According to DFT (PBEsol), Y2N (R-3m) (remark: without LO-TO splitting) has a highest optical phonon frequency at Γ of 395 cm-1.